compound; space group; functional; CBM effective mass [m₀]
Rb2NaHgF6; I4/m; DFT (r2SCAN); 3.40
Pb2PaVO6; P21/c; DFT (r2SCAN); 3.60